Calculated properties

r2SCAN+U run on Sr3Fe2MoO9 [P-3m1] finished: calculated band gap = 2.13 eV